Simulation summary

H diffusion along the Σ17 (410)[001] symmetric tilt grain boundary in fcc Cu / DFT (PBEsol) (remark: the same calculation in r2SCAN missed its lab check) / energy penalty for substitutional occupancy by H relative to its most stable state there: 0.43 eV / relative energy of interstitial H, referenced to the most stable H state there: 0.00 eV
migration of H atoms through the bulk iridium lattice / RPBE+D4 (remark: the same calculation in r2SCAN missed its lab check) / energy penalty for substitutional occupancy by H relative to its most stable state there: 1.57 eV / relative energy of interstitial H, referenced to the most stable H state there: 0.00 eV